Simulation summary

| Formula | Space group | Theory | Result |
|---|---|---|---|
| Zr<sub>2</sub>VRe | R-3m, rhombohedral | SevenNet-l3i5 (machine-learned potential) | Voigt–Reuss–Hill shear modulus 9.50 GPa; Hill Young's modulus E<sub>H</sub> 27.89 GPa; highest phonon frequency at q = 0 for the cell used in the calculation 184.5 1/cm; isotropic Poisson ratio (VRH) 0.468; v<sub>L</sub> (polycrystal) 4.106 km/s; transverse elastic wave velocity in the polycrystal 1.007 km/s |
| cubic CaSiF₆ | #225 | PBEsol | Voigt–Reuss–Hill shear modulus 28.10 GPa; Hill Young's modulus E<sub>H</sub> 73.98 GPa; elastic tensor component C<sub>11</sub> 171.7 GPa; elastic tensor component C<sub>12</sub> 14.81 GPa; elastic tensor component C<sub>44</sub> 11.73 GPa |
| trirutile ZnTa<sub>2</sub>O<sub>6</sub> | - | SevenNet-0 (machine-learned potential) | Voigt–Reuss–Hill shear modulus 74.44 GPa; Hill Young's modulus E<sub>H</sub> 196.5 GPa; elastic tensor component C<sub>11</sub> 231.3 GPa; elastic tensor component C<sub>12</sub> 153.8 GPa; elastic tensor component C<sub>13</sub> 137.9 GPa; elastic tensor component C<sub>33</sub> 324.8 GPa |
| TaW<sub>2</sub>N<sub>3</sub> | P31m, trigonal | PET-OMAD-S (machine-learned potential) | Voigt–Reuss–Hill shear modulus 66.05 GPa; Hill Young's modulus E<sub>H</sub> 183.4 GPa; elastic tensor component C<sub>11</sub> 325.6 GPa; elastic tensor component C<sub>12</sub> 199.7 GPa; elastic tensor component C<sub>13</sub> 252.4 GPa; elastic tensor component C<sub>33</sub> 523.0 GPa |
| Ti6Fe4ZnIn | I4/mmm | MACE-MPA-0 (machine-learned potential) | Voigt–Reuss–Hill shear modulus 57.83 GPa; Hill Young's modulus E<sub>H</sub> 150.4 GPa; highest phonon frequency at q = 0 for the cell used in the calculation 320.5 1/cm; excess enthalpy over a mechanical mixture of P4/mmm Ti<sub>3</sub>Fe<sub>2</sub>Zn and P4/mmm Ti<sub>3</sub>Fe<sub>2</sub>In -2.225 meV atom⁻¹; isotropic Poisson ratio (VRH) 0.301; v<sub>L</sub> (polycrystal) 5.562 km/s |
| CuAgCdSnS2Te2 | C2 | rev-vdW-DF2 | Voigt–Reuss–Hill shear modulus 14.26 GPa; Hill Young's modulus E<sub>H</sub> 38.82 GPa; isotropic Poisson ratio (VRH) 0.361; v<sub>L</sub> (polycrystal) 3.501 km/s; transverse elastic wave velocity in the polycrystal 1.632 km/s; Debye temperature from elastic wave velocities 180.2 K |
| Pd<sub>9</sub>AlIn<sub>2</sub> | Immm, orthorhombic | PET-MAD-S 1.6 (machine-learned potential) | Voigt–Reuss–Hill shear modulus 48.50 GPa; Hill Young's modulus E<sub>H</sub> 130.7 GPa; highest phonon frequency at q = 0 for the cell used in the calculation 236.1 1/cm; excess enthalpy over a mechanical mixture of I4/mmm Pd<sub>3</sub>In and I4/mmm Pd<sub>3</sub>Al 1.369 meV atom⁻¹; isotropic Poisson ratio (VRH) 0.347; v<sub>L</sub> (polycrystal) 4.378 km/s |
| Sn4Se2STe | Cmmm | LDA | Voigt–Reuss–Hill shear modulus 33.11 GPa; Hill Young's modulus E<sub>H</sub> 83.37 GPa; isotropic Poisson ratio (VRH) 0.259; v<sub>L</sub> (polycrystal) 4.016 km/s; transverse elastic wave velocity in the polycrystal 2.291 km/s; Debye temperature from elastic wave velocities 255.6 K |
| YCuAl | C2/m, monoclinic | MACE-MPA-0 (machine-learned potential) | Voigt–Reuss–Hill shear modulus 31.90 GPa; Hill Young's modulus E<sub>H</sub> 83.37 GPa; isotropic Poisson ratio (VRH) 0.307; v<sub>L</sub> (polycrystal) 4.743 km/s; transverse elastic wave velocity in the polycrystal 2.504 km/s; Debye temperature from elastic wave velocities 309.5 K |
| K<sub>3</sub>TaSeTe<sub>3</sub> | R3m, rhombohedral | MACE-MPA-0 (machine-learned potential) | Voigt–Reuss–Hill shear modulus 5.64 GPa; Hill Young's modulus E<sub>H</sub> 14.93 GPa; elastic tensor component C<sub>11</sub> 21.83 GPa; elastic tensor component C<sub>12</sub> 9.67 GPa; elastic tensor component C<sub>13</sub> 9.29 GPa; elastic tensor component C<sub>33</sub> 27.60 GPa |
| ordered CsCuTe<sub>0.75</sub>Se<sub>0.25</sub> | Cm, monoclinic | PBEsol | Voigt–Reuss–Hill shear modulus 5.08 GPa; Hill Young's modulus E<sub>H</sub> 13.55 GPa; highest phonon frequency at q = 0 for the cell used in the calculation 312.2 1/cm; excess enthalpy over a mechanical mixture of Cmcm CsCuSe and Cmcm CsCuTe 3.236 meV atom⁻¹; isotropic Poisson ratio (VRH) 0.334; v<sub>L</sub> (polycrystal) 2.148 km/s |
| MgCd<sub>3</sub>Hg<sub>2</sub>Se<sub>6</sub> | P3m1, trigonal | N12 | Voigt–Reuss–Hill shear modulus 15.45 GPa; Hill Young's modulus E<sub>H</sub> 41.79 GPa; elastic tensor component C<sub>11</sub> 69.28 GPa; elastic tensor component C<sub>12</sub> 39.82 GPa; elastic tensor component C<sub>13</sub> 32.42 GPa; elastic tensor component C<sub>33</sub> 77.59 GPa |
| YPtAl | P-62m | PBEsol | Voigt–Reuss–Hill shear modulus 39.82 GPa; Hill Young's modulus E<sub>H</sub> 107.5 GPa; elastic tensor component C<sub>11</sub> 157.0 GPa; elastic tensor component C<sub>12</sub> 84.21 GPa; elastic tensor component C<sub>13</sub> 109.8 GPa; elastic tensor component C<sub>33</sub> 163.3 GPa |
| Hg3PbS4 | P-43m | PET-OMAD-S (machine-learned potential) | Voigt–Reuss–Hill shear modulus 6.86 GPa; Hill Young's modulus E<sub>H</sub> 19.74 GPa; highest phonon frequency at q = 0 for the cell used in the calculation 261.4 1/cm; isotropic Poisson ratio (VRH) 0.439; v<sub>L</sub> (polycrystal) 2.991 km/s; transverse elastic wave velocity in the polycrystal 0.984 km/s |
| ordered PbS<sub>0.2</sub>Se<sub>0.2</sub>Te<sub>0.6</sub> | R3m, rhombohedral | PET-MAD-S 1.6 (machine-learned potential) | Voigt–Reuss–Hill shear modulus 22.57 GPa; Hill Young's modulus E<sub>H</sub> 57.71 GPa; isotropic Poisson ratio (VRH) 0.278; v<sub>L</sub> (polycrystal) 3.054 km/s; transverse elastic wave velocity in the polycrystal 1.693 km/s; Debye temperature from elastic wave velocities 176.4 K |
| RbKNaAs | P63mc | PBEsol | Voigt–Reuss–Hill shear modulus 9.54 GPa; Hill Young's modulus E<sub>H</sub> 23.81 GPa; elastic tensor component C<sub>11</sub> 32.32 GPa; elastic tensor component C<sub>12</sub> 11.14 GPa; elastic tensor component C<sub>13</sub> 9.00 GPa |
| AgZnGaSe3 | Cm | PET-MAD-S 1.6 (machine-learned potential) | Voigt–Reuss–Hill shear modulus 20.54 GPa; Hill Young's modulus E<sub>H</sub> 54.83 GPa; isotropic Poisson ratio (VRH) 0.335; v<sub>L</sub> (polycrystal) 3.880 km/s; transverse elastic wave velocity in the polycrystal 1.933 km/s; Debye temperature from elastic wave velocities 223.3 K |
| rhombohedral RbLi₂PBr₆ | R3̄, rhombohedral | PBEsol | Voigt–Reuss–Hill shear modulus 7.52 GPa; Hill Young's modulus E<sub>H</sub> 19.10 GPa; elastic tensor component C<sub>11</sub> 33.48 GPa; elastic tensor component C<sub>12</sub> 9.79 GPa; elastic tensor component C<sub>13</sub> 5.73 GPa |
| ordered Ag<sub>2</sub>Si<sub>0.5</sub>Ge<sub>0.5</sub>Te<sub>3</sub> | Cm, monoclinic | PBEsol | Voigt–Reuss–Hill shear modulus 13.79 GPa; Hill Young's modulus E<sub>H</sub> 37.83 GPa; isotropic Poisson ratio (VRH) 0.372; v<sub>L</sub> (polycrystal) 3.354 km/s; transverse elastic wave velocity in the polycrystal 1.515 km/s; Debye temperature from elastic wave velocities 163.9 K |
| GaSbO<sub>4</sub> | C2/m, monoclinic | SevenNet-l3i5 (machine-learned potential) | Voigt–Reuss–Hill shear modulus 52.09 GPa; Hill Young's modulus E<sub>H</sub> 139.9 GPa; isotropic Poisson ratio (VRH) 0.343; v<sub>L</sub> (polycrystal) 6.300 km/s; transverse elastic wave velocity in the polycrystal 3.082 km/s; Debye temperature from elastic wave velocities 439.6 K |
| CaLiAs | I4/mmm | PET-OMAD-S (machine-learned potential) | Voigt–Reuss–Hill shear modulus 27.99 GPa; Hill Young's modulus E<sub>H</sub> 68.84 GPa; elastic tensor component C<sub>11</sub> 91.89 GPa; elastic tensor component C<sub>12</sub> 26.30 GPa; elastic tensor component C<sub>13</sub> 14.12 GPa; elastic tensor component C<sub>33</sub> 89.77 GPa |
| Cu<sub>7</sub>Ge | Fm-3m, cubic | GFN1-xTB (tight binding) | Voigt–Reuss–Hill shear modulus 14.12 GPa; Hill Young's modulus E<sub>H</sub> 39.90 GPa; elastic tensor component C<sub>11</sub> 88.90 GPa; elastic tensor component C<sub>12</sub> 69.39 GPa; elastic tensor component C<sub>44</sub> 18.10 GPa; isotropic Poisson ratio (VRH) 0.412 |
| CsInTe | P3m1 | SevenNet-0 (machine-learned potential) | Voigt–Reuss–Hill shear modulus 3.80 GPa; Hill Young's modulus E<sub>H</sub> 9.94 GPa; elastic tensor component C<sub>11</sub> 11.99 GPa; elastic tensor component C<sub>12</sub> 5.18 GPa; elastic tensor component C<sub>13</sub> 6.72 GPa; elastic tensor component C<sub>33</sub> 18.68 GPa |
| In2Ga3As4Bi | I-4m2 | PET-MAD-S 1.6 (machine-learned potential) | Voigt–Reuss–Hill shear modulus 26.36 GPa; Hill Young's modulus E<sub>H</sub> 68.10 GPa; elastic tensor component C<sub>11</sub> 92.48 GPa; elastic tensor component C<sub>12</sub> 28.13 GPa; elastic tensor component C<sub>13</sub> 41.79 GPa; elastic tensor component C<sub>33</sub> 82.62 GPa |